First-principles data

## antipolar orthorhombic Pbca ZrO$_2$ with a barium cation fraction of 6.25% and a compensating oxygen-vacancy concentration of 3.12% of O sites, film constrained in plane to the (111) net of the polar phase, biaxially strained by -2%, own lowest-energy orientation, alloy modeled by one Zr$_{30}$Ba$_2$O$_{62}$ SQS
r²SCAN+rVV10 results
effective coordination number of Ba: 7.3
mean bond length around Ba: 2.635 Å
effective coordination number of Zr: 6.5
mean bond length around Zr: 2.130 Å
effective coordination number of O: 3.2
mean bond length around O: 2.130 Å

## cubic GaAs, hydrogen in an interstitial position adjacent to an arsenic-on-gallium antisite, N↑ − N↓ equivalent to 0 μB at q = +1 and 1 μB at q = 0, higher-lying local minimum at q = +1
DFT (r2SCAN) results
remark: one charge is never the lowest (negative U); such energies were too low in their lab check
vertical emission energy for radiative capture of an electron by the defect in charge state +1: 0.44 eV
Franck-Condon photoionization energy for electron release from charge 0: 0.66 eV
E$_{em}$ for hole capture at q = 0 (vertical, if radiative): 0.30 eV
E$_{opt}$ (vertical), hole photoionization to the valence band from charge +1: 0.51 eV